compound, symmetry, functional, compression modulus [GPa], experimental value
Na2PdH2, I4/mmm, DFT (r2SCAN), 30, -
Ra2Sn, Fm-3m, DFT (r2SCAN), 18, -
SeO2, P63/m, r²SCAN+rVV10, 21, -
Ba2ZrTeO6, Fm-3m, DFT (r2SCAN), 147, -
LaAsO, Cmcm, DFT (PBEsol), 75, -
Na2NiO2, Immm, r²SCAN+U, 83, -
CoZn3, I4/mmm, DFT (r2SCAN), 127, -
AuGaTeS, Pna21, DFT (r2SCAN), 40, -
Ba3La2Ge2Se4, R-3m, DFT (PBEsol), 52, -
Ti6Os5Cd, P4/mmm, DFT (r2SCAN), 209, -
CsSrBi, P4/nmm, DFT (r2SCAN), 15, -
MgFeRhO4, Imma, r²SCAN+U, 192, -
CsCuO, P-3m1, r²SCAN+U, 24, -
YMgGe, P-62m, DFT (r2SCAN), 70, -
MoTc2Si, P4/mmm, DFT (PBEsol), 289, -
spinel MgGa2O4, Fd-3m, DFT (r2SCAN), 186, "bulk modulus = 192 GPa (spinel, derived from measured elastic constants)"
Ti2GaC MAX phase, P63/mmc, DFT (r2SCAN), 151, -
Ni2FeF6, P42/mnm, r²SCAN+U, 121, -
Y5Th3B20, P1, DFT (r2SCAN), 139, -
gallosilicate bromide sodalite (Na4Ga3Si3O12Br), -, DFT (r2SCAN), 61, -
NaReN2, P63/mmc, DFT (r2SCAN), 198, -
MgNb2N3, P-31m, DFT (r2SCAN), 265, -
RbNbS2, P63/mmc, r²SCAN+rVV10, 79, -
CdGe6Te7, R3, DFT (r2SCAN), 29, -